Simulation summary

* NaYBi (I4/mmm, No. 139), (100) facet, 9.6 Å thin film: GGA-PBE (remark: doubtful: it includes the strain energy of another functional's geometry) surface energy 0.57 J/m2